Simulation summary

Σ11 (110) twist grain boundary in bcc Ta
functional: r2SCAN meta-GGA
closest Ta-Ta approach: 2.71 Å